DFT results

loss of one H atom from adsorbed CH3CHCH to the surface, forming CH2CHCH* and H*, on Si-terminated MoSi2(112) in the tetragonal phase
functional: rev-vdW-DF2
C-H distance in the transition state (breaking bond): 1.58 Å
magnitude of the transition state's imaginary frequency (rigid slab): 767 cm-1
net Bader charge on the adsorbate in the transition state: -1.18 e
zero-point correction to the forward barrier: -0.15 eV

the reaction HCN* → CN* + H* on Si/Ti-terminated Ti5Si3(0001)
functional: rev-vdW-DF2
remark: the program warned about an electronic state
C-H distance in the transition state (breaking bond): 1.51 Å
magnitude of the transition state's imaginary frequency (rigid slab): 943 cm-1
zero-point correction to the forward barrier: -0.18 eV

CHNC(CH3)NC* → CNC(CH3)NC* + H* on Ni(111)
functional: rev-vdW-DF2
C-H distance in the transition state (breaking bond): 1.44 Å
magnitude of the transition state's imaginary frequency (rigid slab): 408 cm-1
net Bader charge on the adsorbate in the transition state: -0.70 e
zero-point correction to the forward barrier: -0.14 eV

CH3OH(a) → CH2OH(a) + H(a) on the Mo(110) surface with a preadsorbed bromine density of 6.2 atoms/nm², surface cell area 1.12 nm²
functional: rev-vdW-DF2
C-H distance in the transition state (breaking bond): 1.48 Å
magnitude of the transition state's imaginary frequency (rigid slab): 1111 cm-1
net Bader charge on the adsorbate in the transition state: -0.32 e
zero-point correction to the forward barrier: -0.16 eV

the reaction Rh(cod)(Cp)* → Rh(cyclo[CCHCHCHCH])(cod)* + H* on Rh(111) precovered with 5.1 H per nm², 1.57 nm² cell, cod: 1,5-cyclooctadiene
functional: rev-vdW-DF2
remark: the barrier may be too high, as the path starts above the reactants' lowest state
C-H distance in the transition state (breaking bond): 1.53 Å
magnitude of the transition state's imaginary frequency (rigid slab): 713 cm-1
net Bader charge on the adsorbate in the transition state: 0.17 e
zero-point correction to the forward barrier: -0.18 eV

the reaction N(CH3)2* → CH3NCH2* + H* on Si-terminated C54-TiSi2(111) precovered with 8.8 Si per nm², 1.36 nm² cell
functional: rev-vdW-DF2
C-H distance in the transition state (breaking bond): 2.00 Å
magnitude of the transition state's imaginary frequency (rigid slab): 126 cm-1
net Bader charge on the adsorbate in the transition state: -0.84 e
zero-point correction to the forward barrier: -0.13 eV

the reaction CH3C(C)CHC(CH3)CH2O* → CH3C(C)CHC(CH3)CHO* + H* on Ru(10-11)
functional: rev-vdW-DF2
C-H distance in the transition state (breaking bond): 1.52 Å
magnitude of the transition state's imaginary frequency (rigid slab): 820 cm-1
net Bader charge on the adsorbate in the transition state: -1.17 e
zero-point correction to the forward barrier: -0.16 eV

CH3CHOH* → CH2CHOH* + H* on Co(0001)
functional: rev-vdW-DF2
C-H distance in the transition state (breaking bond): 1.46 Å
magnitude of the transition state's imaginary frequency (rigid slab): 839 cm-1
net Bader charge on the adsorbate in the transition state: -0.31 e
zero-point correction to the forward barrier: -0.15 eV

CH3CH2CH2CH_ads → CH3CH2CH2C_ads + H_ads on aluminum-terminated theta-phase CuAl2(001)
functional: rev-vdW-DF2
remark: the surface itself rearranges
C-H distance in the transition state (breaking bond): 1.62 Å
magnitude of the transition state's imaginary frequency (rigid slab): 1145 cm-1
net Bader charge on the adsorbate in the transition state: -2.09 e
zero-point correction to the forward barrier: -0.19 eV

cyclo[CH2CH2CH2CH2CH2]_ads → cyclo[CH2CH2CH2CH2CH]_ads + H_ads at the iridium (211) surface
functional: rev-vdW-DF2
C-H distance in the transition state (breaking bond): 1.36 Å
magnitude of the transition state's imaginary frequency (rigid slab): 460 cm-1
net Bader charge on the adsorbate in the transition state: 0.20 e
zero-point correction to the forward barrier: -0.12 eV

the reaction (Cp)* → cyclo[CCHCHCHCH]* + H* on Ni/Si-terminated NiSi(111)
functional: rev-vdW-DF2
C-H distance in the transition state (breaking bond): 1.87 Å
magnitude of the transition state's imaginary frequency (rigid slab): 622 cm-1
net Bader charge on the adsorbate in the transition state: -1.80 e
zero-point correction to the forward barrier: -0.17 eV

reaction CH3CH(CH2)NCHCNC(CH2)CH3(a) → CH3CH(CH2)NCHCNC(CH2)CH2(a) + H(a) on δ-Ni2Si(100), Ni termination, b < a < c axis convention
functional: rev-vdW-DF2
C-H distance in the transition state (breaking bond): 1.68 Å
magnitude of the transition state's imaginary frequency (rigid slab): 723 cm-1
net Bader charge on the adsorbate in the transition state: -1.31 e
zero-point correction to the forward barrier: -0.11 eV

cyclo[CH(O)CHCHCHCHCHCHCH]_ads → cyclo[C(O)CHCHCHCHCHCHCH]_ads + H_ads at the copper (111) surface
functional: rev-vdW-DF2
C-H distance in the transition state (breaking bond): 1.51 Å
magnitude of the transition state's imaginary frequency (rigid slab): 880 cm-1
net Bader charge on the adsorbate in the transition state: -0.89 e
zero-point correction to the forward barrier: -0.18 eV

dissociation of CHCHC* into CHCC* and H* on N-terminated ε-TaN(10-11)
functional: rev-vdW-DF2
remark: a much lower path may exist
C-H distance in the transition state (breaking bond): 1.70 Å
magnitude of the transition state's imaginary frequency (rigid slab): 609 cm-1
net Bader charge on the adsorbate in the transition state: -1.60 e
zero-point correction to the forward barrier: -0.17 eV

CH3CHCH* → CH3CCH* + H* on Co/Si-terminated CoSi2(110)
functional: rev-vdW-DF2
C-H distance in the transition state (breaking bond): 1.42 Å
magnitude of the transition state's imaginary frequency (rigid slab): 432 cm-1
net Bader charge on the adsorbate in the transition state: -1.42 e
zero-point correction to the forward barrier: -0.14 eV

CH3CH(CH3)NCCH3* → CH3CH(CH3)NCCH2* + H* on Al/Ni-terminated NiAl(110)
functional: rev-vdW-DF2
C-H distance in the transition state (breaking bond): 1.44 Å
magnitude of the transition state's imaginary frequency (rigid slab): 835 cm-1
net Bader charge on the adsorbate in the transition state: -1.44 e
zero-point correction to the forward barrier: -0.15 eV

CH3N(CH2)CHCHNCH3* → CH3N(CH)CHCHNCH3* + H* on Co/Si-terminated CoSi(100)
functional: rev-vdW-DF2
C-H distance in the transition state (breaking bond): 1.73 Å
magnitude of the transition state's imaginary frequency (rigid slab): 486 cm-1
net Bader charge on the adsorbate in the transition state: -0.62 e
zero-point correction to the forward barrier: -0.15 eV

CHOH* → COH* + H* on Al/Sc-terminated Al3Sc(111)
functional: rev-vdW-DF2
C-H distance in the transition state (breaking bond): 1.71 Å
magnitude of the transition state's imaginary frequency (rigid slab): 787 cm-1
net Bader charge on the adsorbate in the transition state: -1.55 e
zero-point correction to the forward barrier: -0.16 eV

HCN* → CN* + H* on Hf/N-terminated HfN(100)
functional: rev-vdW-DF2
C-H distance in the transition state (breaking bond): 1.39 Å
magnitude of the transition state's imaginary frequency (rigid slab): 553 cm-1
net Bader charge on the adsorbate in the transition state: -1.16 e
zero-point correction to the forward barrier: -0.16 eV

cyclo[CH2CH2CHCHCH](ad) → HCp(ad) + H(ad) step on the mixed Al/Co termination of CoAl(110)
functional: rev-vdW-DF2
C-H distance in the transition state (breaking bond): 1.47 Å
magnitude of the transition state's imaginary frequency (rigid slab): 736 cm-1
net Bader charge on the adsorbate in the transition state: -0.88 e
zero-point correction to the forward barrier: -0.12 eV

the reaction Sc(acac)* → Sc(CH3C(O)CHC(CH2)O)* + H* on Sc/Si-terminated ScSi(010) (axes c < a < b), acac: acetylacetonate
functional: rev-vdW-DF2
remark: the program warned about an electronic state; the barrier may be too low, as DFT didn't follow the whole path
C-H distance in the transition state (breaking bond): 1.58 Å
magnitude of the transition state's imaginary frequency (rigid slab): 1016 cm-1
net Bader charge on the adsorbate in the transition state: -0.65 e
zero-point correction to the forward barrier: -0.16 eV

decomposition CH2NH* → CHNH* + H* over Si-terminated IrSi(011), indexed with b < a < c
functional: rev-vdW-DF2
C-H distance in the transition state (breaking bond): 1.58 Å
magnitude of the transition state's imaginary frequency (rigid slab): 611 cm-1
net Bader charge on the adsorbate in the transition state: -0.69 e
zero-point correction to the forward barrier: -0.16 eV

reaction (EtCp)* → cyclo[C(CHCH3)CHCHCHCH]* + H* on Al/Ir-terminated IrAl(110)
functional: rev-vdW-DF2
C-H distance in the transition state (breaking bond): 1.45 Å
magnitude of the transition state's imaginary frequency (rigid slab): 667 cm-1
net Bader charge on the adsorbate in the transition state: -0.38 e
zero-point correction to the forward barrier: -0.16 eV